Computed values

DFT-PBEsol predicts that AuPdSb2 in No. 164 (at p = 4 GPa) has a volume of 21 Å^3/atom.
PET-OMAD-S (machine-learned potential) predicts that Be2SSe in No. 122 has a B0 of 84 GPa.
PET-OMat-S (machine-learned potential) predicts that MgCd5SeTe5 in P3m1 has a wavenumber of the lowest-lying optical phonon at the Brillouin zone centre (negative if imaginary) of 18.87 cm^-1.
MACE-MPA-0 (machine-learned potential) gives CdHgAgSiS4 in No. 82 (remark: doubtful: it relaxed to a cell whose proportions differ from the given one's by over 8%) an elastic modulus C44 of 1.66 GPa, a Voigt-Reuss-Hill Poisson ratio ν_VRH of 0.441, an isotropic aggregate VP of 2.868 km/s, a vt (polycrystal) of 0.931 km/s and an elastic Debye temperature θD of 108.8 K.
PET-OMat-S (machine-learned potential) predicts that PdCo2Ni in No. 156 (remark: without LO-TO splitting) has a highest optical phonon frequency at Γ of 289 cm^-1.
DFT (LDA) predicts that TaHfSe3Te in No. 156 has a calculated band-gap energy of 0.0 eV.
PBEsol+D3 gives Cu2Mg2Ba3As4 in No. 164 (uniaxial ε_[11-20] = +2%, ε⊥ = 0) a calculated minimum direct band gap of 0.292 eV.
DFT (r2SCAN) predicts that Al3Cu6NbTi2 in No. 123 (-1.5% isotropic strain within the (001) plane) (remark: doubtful) has a volume of 13 Å^3/atom.
Stillinger-Weber (force field) predicts that Zn4Hg3CdSe8 in No. 156 has a wavenumber of the lowest-lying optical phonon at the Brillouin zone centre (negative if imaginary) of 19.40 cm^-1.
DFT (r2SCAN) gives Sn2Si5C6Ge in R3m (at 5 GPa) a relative change in volume ΔV/V0 of -2.940 %.
DFT-PBEsol gives BiO2 (bismuth dioxide) in No. 15 an elastic Debye temperature θD of 298.3 K.
DFT-PBEsol predicts that CdMnSc2C in No. 123 has an electronic density of states near the Fermi level (within about 0.4 eV) of 0.631 states/eV per atom and a largest atomic spin magnetic moment of 1.714 Bohr magnetons.